{"compound": "(001)-oriented BiZr2NbO8 surface", "space_group": "P-1", "system": "slab: large", "method": "the study of adsorption in HSE06+D4 (starting from r2SCAN+rVV10's structures)", "E_ads of CO (HSE06+D4) [eV]": -0.32}
{"compound": "(001)-oriented CuPt(CN)4 surface", "space_group": "Cmcm", "method": "the study of adsorption in HSE06+D4 (starting from r2SCAN+rVV10's structures)", "E_ads of CO (HSE06+D4) [eV]": -0.13}
{"compound": "(102)-oriented MgBeTe2 surface", "space_group": "I-42d", "method": "the study of adsorption in HSE06+D4 (starting from r2SCAN+rVV10's structures)", "E_ads of CO (HSE06+D4) [eV]": -0.83}
{"compound": "(0001)-oriented Mo2SeS3 surface", "space_group": "P63/mmc", "system": "slab: large", "method": "the study of adsorption in HSE06+D4 (starting from r2SCAN+rVV10's structures)", "E_ads of CO (HSE06+D4) [eV]": -0.13}
{"compound": "(010)-oriented Ag2S surface", "space_group": "Cmcm", "method": "the study of adsorption in HSE06+D4 (starting from r2SCAN's structures)", "E_ads of CO (HSE06+D4) [eV]": -0.32}
{"compound": "(101)-oriented BaLaCuS3 surface", "space_group": "Pnma", "method": "the study of adsorption in HSE06+D4 (starting from r2SCAN's structures)", "E_ads of CO (HSE06+D4) [eV]": -0.65}
{"compound": "(102)-oriented chalcopyrite-type ZnSnP2 surface", "method": "the study of adsorption in HSE06+D4 (starting from r2SCAN's structures)", "E_ads of CO (HSE06+D4) [eV]": -1.10}
{"compound": "(0001)-oriented K3Ag3As2 surface", "space_group": "R-3m", "method": "the study of adsorption in HSE06+D4 (starting from r2SCAN's structures)", "E_ads of CO (HSE06+D4) [eV]": -0.29}
{"compound": "(010)-oriented HgAu2GeSeS3 surface", "space_group": "Cm", "method": "the study of adsorption in HSE06+D4 (starting from r2SCAN's structures)", "E_ads of CO (HSE06+D4) [eV]": -0.29}
{"compound": "(010)-oriented Mg2CdTe3 surface", "space_group": "Cc", "method": "the study of adsorption in HSE06+D4 (starting from r2SCAN+rVV10's structures)", "E_ads of CO (HSE06+D4) [eV]": -0.52}
{"compound": "(001)-oriented AuSn5Se4 surface", "space_group": "I4/m", "system": "slab: large", "method": "the study of adsorption in HSE06+D4 (starting from r2SCAN+rVV10's structures)", "E_ads of CO (HSE06+D4) [eV]": -0.16}
{"compound": "(-111)-oriented NaCu5Br12 surface", "space_group": "P-1", "method": "the study of adsorption in HSE06+D4 (starting from r2SCAN+rVV10's structures)", "E_ads of CO (HSE06+D4) [eV]": -0.15}
{"compound": "Rb2Te3", "space_group": "Pnma", "system": "(201) surface", "method": "the study of adsorption in HSE06+D4 (starting from r2SCAN+rVV10's structures)", "E_ads of CO (HSE06+D4) [eV]": -0.21}
{"compound": "(100)-oriented Mg2CdTeSe2 surface", "space_group": "Imm2", "system": "slab: large", "method": "the study of adsorption in HSE06+D4 (starting from r2SCAN+rVV10's structures)", "E_ads of CO (HSE06+D4) [eV]": -0.55}
{"compound": "Ag6SbF12", "space_group": "R-3", "system": "(0001) surface", "method": "the study of adsorption in HSE06+D4 (starting from r2SCAN+rVV10's structures)", "E_ads of CO (HSE06+D4) [eV]": -0.68}
{"compound": "(110)-oriented Na2NiP2 surface", "space_group": "Cmcm", "method": "the study of adsorption in HSE06+D4 (starting from r2SCAN's structures)", "E_ads of CO (HSE06+D4) [eV]": -0.28}
{"compound": "(102)-oriented LaCuOTe surface", "space_group": "P4/nmm", "method": "the study of adsorption in HSE06+D4 (starting from r2SCAN's structures)", "E_ads of CO (HSE06+D4) [eV]": -0.50}
{"compound": "(130)-oriented YHf4N6 surface", "space_group": "Cmcm", "method": "the study of adsorption in HSE06+D4 (starting from r2SCAN's structures)", "E_ads of CO (HSE06+D4) [eV]": -1.71}
{"compound": "stibnite (Sb2S3)", "system": "(100) slab, slab: large", "method": "the study of adsorption in HSE06+D4 (starting from r2SCAN+rVV10's structures)", "E_ads of CO (HSE06+D4) [eV]": -0.01}
{"compound": "Sc2Rh3In", "space_group": "P-3m1", "system": "(11-20) surface", "method": "the study of adsorption in HSE06+D4 (starting from r2SCAN's structures)", "E_ads of CO (HSE06+D4) [eV]": -2.29}
{"compound": "(10-14)-oriented La2MgVO6 surface", "space_group": "R-3", "method": "the study of adsorption in HSE06+D4 (starting from r2SCAN's structures)", "E_ads of CO (HSE06+D4) [eV]": -0.45}
{"compound": "(100)-oriented NaSb surface", "space_group": "P21/c", "method": "the study of adsorption in HSE06+D4 (starting from r2SCAN+rVV10's structures)", "E_ads of CO (HSE06+D4) [eV]": -0.27}
{"compound": "(001)-oriented Ca2TiPt7P3 surface", "space_group": "I-4m2", "method": "the study of adsorption in HSE06+D4 (starting from r2SCAN's structures)", "E_ads of CO (HSE06+D4) [eV]": -1.224}
{"compound": "AgMg2GaTe4", "space_group": "I-42m", "system": "(102) surface", "method": "the study of adsorption in HSE06+D4 (starting from r2SCAN+rVV10's structures)", "E_ads of CO (HSE06+D4) [eV]": -0.51}